{"compound": "Ag2Sc2GeO6", "space_group": "C2/m", "method": "r2SCAN shifted to the HSE06 gap", "index of refraction at 589 nm for light polarized perpendicular to the ab-plane": 2.00, "RI at 589 nm (along a)": 2.06, "refractive index n_b at 589 nm": 2.09}
{"compound": "Y4TiSi2O9F6", "space_group": "Cmcm", "method": "r2SCAN shifted to the HSE06 gap", "RI at 589 nm (along a)": 1.76, "refractive index n_b at 589 nm": 1.74, "refractive index for 589 nm light polarised parallel to the c-axis": 1.75}
{"compound": "RbUI2Br8", "space_group": "P-1", "method": "r2SCAN+rVV10 shifted to the HSE06 gap", "principal refractive index at 589 nm (19° from a)": 2.00, "n(589 nm) at 47° from c": 2.06, "refractive index at 589 nm for light polarized at 34° to b": 2.80}
{"compound": "Ca2Ge3O8", "space_group": "C2/m", "method": "r2SCAN shifted to the HSE06 gap", "principal refractive index at 589 nm (5° from a)": 1.81, "refractive index n for 589 nm light polarised almost normal to the a–b plane": 1.83, "refractive index n_b at 589 nm": 1.84}
{"compound": "TlTc(SO4)2", "space_group": "R-3", "method": "r2SCAN shifted to the HSE06 gap", "refractive index for 589 nm light polarised normal to the c axis": 1.87, "refractive index for 589 nm light polarised parallel to the c-axis": 1.82}
{"compound": "Cs3AuHF", "space_group": "P21/m", "method": "r2SCAN+rVV10 shifted to the HSE06 gap", "refractive index for 589 nm light polarised parallel to the c-axis": 1.91, "refractive index n at 589 nm for polarisation normal to (100)": 1.93, "refractive index n_b at 589 nm": 1.99}
{"compound": "RbKTl2I4", "space_group": "P2/m", "method": "r2SCAN+rVV10 shifted to the HSE06 gap", "index of refraction at 589 nm for light polarized perpendicular to the ab-plane": 2.07, "refractive index n_b at 589 nm": 2.09, "RI at 589 nm (along a)": 2.09}
{"compound": "Sn2TeBr2", "space_group": "R-3m", "method": "r2SCAN+rVV10 shifted to the HSE06 gap", "refractive index for 589 nm light polarised normal to the c axis": 4.48, "refractive index for 589 nm light polarised parallel to the c-axis": 3.92}
{"compound": "C9H12O3S", "space_group": "P21", "method": "r2SCAN+rVV10 shifted to the HSE06 gap", "n(589 nm) at 42° from c": 1.65, "refractive index n_b at 589 nm": 1.75, "principal refractive index at 589 nm (43° from a)": 1.81}
{"compound": "KLiTeCl6", "space_group": "P312", "method": "r2SCAN+rVV10 shifted to the HSE06 gap", "refractive index for 589 nm light polarised normal to the c axis": 2.07, "refractive index for 589 nm light polarised parallel to the c-axis": 2.04}
{"compound": "Tl2Ca3F8", "space_group": "C2/m", "method": "r2SCAN+rVV10 shifted to the HSE06 gap", "index of refraction at 589 nm approximately perpendicular to the bc-plane": 1.58, "n(589 nm) at 5° from c": 1.59, "refractive index n_b at 589 nm": 1.60}
{"compound": "kyawthuite (BiSbO4)", "space_group": "C2/c", "method": "r2SCAN shifted to the HSE06 gap", "refractive index n_b at 589 nm": 2.16, "n(589 nm) at 43° from c": 2.17, "principal refractive index at 589 nm (28° from a)": 2.24}